DD-r2SCAN gives a silicon vacancy in beta-Si3N4 (μ_tot(q = 0) = 2 μB, μ_tot(q = -1) = 1 μB) a mass-weighted atomic displacement between the relaxed 0 and -1 charge states of 1.00 amu^½ Å and a largest shift in atomic position between the relaxed 0 and -1 charge states of 0.10 angstrom.
HISS gives a defect pair of a vacancy and a substitutional tin dopant in diamond cubic Si (μ_tot(q = +1) = 1 μB, μ_tot(q = 0) = 2 μB) (remark: it has rearranged away from the named sites; the spin is unsure) a mass-weighted atomic displacement between the relaxed +1 and 0 charge states of 2.63 amu^½ Å and a largest shift in atomic position between the relaxed +1 and 0 charge states of 0.23 angstrom.
HSE06 predicts that a mercury substitutional on zirconium in monoclinic ZrO2 (spin-polarized, total moment 1 μB at charge state +1 and 0 μB at charge state 0, not the lowest-energy structure but a metastable one at charge state +1) has a mass-weighted atomic displacement between the relaxed +1 and 0 charge states of 2.54 amu^½ Å and a largest shift in atomic position between the relaxed +1 and 0 charge states of 0.17 angstrom.
DD-r2SCAN gives a rhenium substitutional on gallium in α-GaN (μ_tot(q = +3) = 1 μB, μ_tot(q = +2) = 2 μB) a mass-weighted atomic displacement between the relaxed +3 and +2 charge states of 1.27 amu^½ Å and a largest shift in atomic position between the relaxed +3 and +2 charge states of 0.07 angstrom.
HSE06 gives Ni on C's site in C (Fd-3m) (net spin 3 μB at charge -1 and 2 μB at charge -2) a mass-weighted atomic displacement between the relaxed -1 and -2 charge states of 0.93 amu^½ Å and a largest shift in atomic position between the relaxed -1 and -2 charge states of 0.10 angstrom.
DD-r2SCAN gives a phosphorus substitutional on oxygen in baddeleyite-type HfO2 (3-coordinate O site, mean O–Hf bond length 2.08 Å, spin-only moments 0 μB (charge +5) and 1 μB (charge +4), charge +4 in a higher-lying local minimum) (remark: it has rearranged away from the named sites; one charge is never the lowest (negative U)) a mass-weighted atomic displacement between the relaxed +5 and +4 charge states of 4.79 amu^½ Å and a largest shift in atomic position between the relaxed +5 and +4 charge states of 0.43 angstrom.
r2SCAN predicts that an oxygen vacancy in cubic Y2O3 (Ia-3, #206) (μ_tot(q = +2) = 0 μB, μ_tot(q = +1) = 1 μB) has a mass-weighted atomic displacement between the relaxed +2 and +1 charge states of 2.53 amu^½ Å and a largest shift in atomic position between the relaxed +2 and +1 charge states of 0.14 angstrom.
HISS gives a substitutional copper dopant in α-Ge (μ_tot(q = -2) = 1 μB, μ_tot(q = -3) = 0 μB) a mass-weighted atomic displacement between the relaxed -2 and -3 charge states of 2.41 amu^½ Å and a largest shift in atomic position between the relaxed -2 and -3 charge states of 0.09 angstrom.
HSE06 predicts that interstitial H near the Si(110)/SiO2 interface (5.2 Å from interface 2 in a-SiO2, bonded to 1 O for q = +1 and to 1 Si for q = -1) (remark: one site in one model; a metastable level; a lower state of another sort isn't counted; this method missed its lab check; includes rebonding) has a ΔQ between the relaxed geometries of charge states 0 and -1 of 8.1 amu^½ Å.
r2SCAN predicts that Se on O's site in alpha-Al2O3 (R-3c) (net spin 1 μB at charge +3 and 0 μB at charge +2, in a metastable form at charge +3) (remark: one charge is never the lowest (negative U)) has a mass-weighted atomic displacement between the relaxed +3 and +2 charge states of 2.23 amu^½ Å and a largest shift in atomic position between the relaxed +3 and +2 charge states of 0.18 angstrom.
HSE06 gives a rhenium substitutional on gallium in ZnGaInO4 (P2/m, #10) (cation-ordered cell, M = 0 μB at charge +4, M = 1 μB at charge +3) a mass-weighted atomic displacement between the relaxed +4 and +3 charge states of 2.60 amu^½ Å and a largest shift in atomic position between the relaxed +4 and +3 charge states of 0.12 angstrom.
HSE06 predicts that Cl on C's site in 4H-SiC (P63mc) (on the hexagonal site of C, net spin 0 μB at charge +1 and 1 μB at charge 0) (remark: the spin is unsure) has a mass-weighted atomic displacement between the relaxed +1 and 0 charge states of 1.48 amu^½ Å and a largest shift in atomic position between the relaxed +1 and 0 charge states of 0.26 angstrom.
HSE06 gives a near-interface V_N in a pseudomorphic Al0.25Ga0.75N/GaN(0001) heterostructure (4.2 Å inside GaN from its Ga-polar (0001) interface with Al0.25Ga0.75N (interface 1), bonded to 4 Ga) (remark: one site in one model; this method missed its lab check) a ΔQ between the relaxed geometries of charge states +3 and +1 of 7.6 amu^½ Å.
HSE06 gives an O vacancy near the interface of amorphous HfO2 on amorphous InGaZnO4 (0.7 Å into the amorphous HfO2 from interface 2, at a site bonded to 2 Hf + 1 Zn) (remark: one site in one model; one charge is only metastable; a lower structure may be missing; this method missed its lab check; includes rebonding) a ΔQ between the relaxed geometries of charge states +2 and 0 of 18.5 amu^½ Å.
DD-r2SCAN gives a silver substitutional on titanium in rutile TiO2 (P4_2/mnm, #136) (μ_tot(q = -2) = 1 μB, μ_tot(q = -3) = 0 μB) (remark: depends on the cell's size) a mass-weighted atomic displacement between the relaxed -2 and -3 charge states of 1.70 amu^½ Å and a largest shift in atomic position between the relaxed -2 and -3 charge states of 0.16 angstrom.
HISS predicts that a defect pair of an oxygen vacancy and a hafnium substitutional on silicon in alpha-quartz SiO2 (μ_tot(q = +1) = 1 μB, μ_tot(q = 0) = 0 μB) (remark: one charge is never the lowest (negative U)) has a mass-weighted atomic displacement between the relaxed +1 and 0 charge states of 2.74 amu^½ Å and a largest shift in atomic position between the relaxed +1 and 0 charge states of 0.32 angstrom.
HSE06 predicts that an O vacancy near the interface of SiO2 on Si0.75Ge0.25(110) strained to Si (a-SiO2 side, 0.6 Å from interface 2, site with 2 Si nearest neighbors) (remark: one site in one model; one charge is only metastable; this method missed its lab check; includes rebonding) has a ΔQ between the relaxed geometries of charge states +1 and 0 of 14.4 amu^½ Å.
r2SCAN predicts that a manganese substitutional on silicon in zinc-blende SiGe (chemically ordered alloy, total spin moment of 3 μ_B in the 0 charge state and 4 μ_B in the -1 charge state) (remark: may be a broken-symmetry spin state) has a mass-weighted atomic displacement between the relaxed 0 and -1 charge states of 1.75 amu^½ Å and a largest shift in atomic position between the relaxed 0 and -1 charge states of 0.07 angstrom.
HISS gives a vanadium substitutional on indium in bixbyite In2O3 (Ia-3, #206) (on In bonded to 6 O at 2.19 Å on average, magnetization 0 μB per cell at charge +2 and 1 μB per cell at charge +1) a mass-weighted atomic displacement between the relaxed +2 and +1 charge states of 2.75 amu^½ Å and a largest shift in atomic position between the relaxed +2 and +1 charge states of 0.15 angstrom.
HISS predicts that a lithium substitutional on gallium in beta-Ga2O3 (C2/m, #12) (4-coordinate Ga site, mean Ga–O bond length 1.84 Å, spin-only moments 3 μB (charge +1) and 2 μB (charge 0), charge 0 in a higher-lying local minimum) (remark: the spin is unsure) has a mass-weighted atomic displacement between the relaxed +1 and 0 charge states of 2.50 amu^½ Å and a largest shift in atomic position between the relaxed +1 and 0 charge states of 0.18 angstrom.
HSE06 predicts that interstitial hydrogen near the interfaces of a HfO2/SiO2 bilayer dielectric on Si(110) (5.2 Å into the amorphous HfO2 from interface 3, the second interface of SiO2 with HfO2, bonded to 1 O at charge +1, bonded to 2 Hf at charge -1) (remark: one site in one model; its depth differs with its charge; this method missed its lab check; includes rebonding) has a ΔQ between the relaxed geometries of charge states +1 and -1 of 27.5 amu^½ Å.
HSE06 predicts that a C vacancy near the interface of SiO2 on 4H-SiC(11-20) (3.8 Å into the 4H-SiC from interface 2, at a site bonded to 4 Si) (remark: one site in one model; includes a wider rearrangement of the stack; the carrier is trapped on other atoms nearby; this method missed its lab check; includes rebonding) has a ΔQ between the relaxed geometries of charge states 0 and -2 of 8.3 amu^½ Å.
r2SCAN gives a silicon substitutional on nitrogen in w-AlN (spin-polarized, total moment 0 μB at charge state +5 and 1 μB at charge state +4, not the lowest-energy structure but a metastable one at charge state +4) (remark: the same atoms are lower as another defect; it has rearranged away from the named sites; one charge is never the lowest (negative U); an unsure charge correction) a mass-weighted atomic displacement between the relaxed +5 and +4 charge states of 7.15 amu^½ Å and a largest shift in atomic position between the relaxed +5 and +4 charge states of 0.94 angstrom.
HSE06 gives a Si vacancy near the interface of Si3N4 on Si(001) (1.1 Å into the Si from interface 2, at a site bonded to 2 N + 2 Si) (remark: one site in one model; includes a wider rearrangement of the stack; this method missed its lab check; includes rebonding) a ΔQ between the relaxed geometries of charge states +2 and -1 of 15.5 amu^½ Å.
HSE06 predicts that H interstitial near the m-HfO2(001)/a-SiO2 interface (4.4 Å from interface 2 in a-SiO2, bonded to 1 O for q = +1 and to 1 Si for q = -1) (remark: one site in one model; a metastable level; this method missed its lab check; includes rebonding) has a ΔQ between the relaxed geometries of charge states 0 and -1 of 7.4 amu^½ Å.
HSE06 predicts that H interstitial near the m-ZrO2(001)/a-SiO2 interface (0.9 Å from interface 1 in a-SiO2, bonded to 1 O for q = +1 and to 1 Si for q = -1) (remark: one site in one model; includes a wider rearrangement of the stack; its depth differs with its charge; this method missed its lab check; includes rebonding) has a ΔQ between the relaxed geometries of charge states +1 and -1 of 18.9 amu^½ Å.
HSE06 gives O vacancy near the amorphous SiO2/amorphous InGaZnO4 interface (model 2) (a-SiO2 side, 4.4 Å from interface 1, site with 2 Si nearest neighbors) (remark: one site in one model; a metastable level; a nearby site is lower; a lower state of another sort isn't counted; not converged with the cell's size; this method missed its lab check; includes rebonding) a ΔQ between the relaxed geometries of charge states +2 and +1 of 10.2 amu^½ Å.
HSE06 gives interstitial H near the Si(001)/Si2N2O interface (4.5 Å from interface 2 in a-Si2N2O, bonded to 1 N for q = +1 and to 2 Si for q = -1) (remark: one site in one model; one charge is only metastable; its depth differs with its charge; this method missed its lab check; includes rebonding) a ΔQ between the relaxed geometries of charge states +1 and 0 of 7.6 amu^½ Å.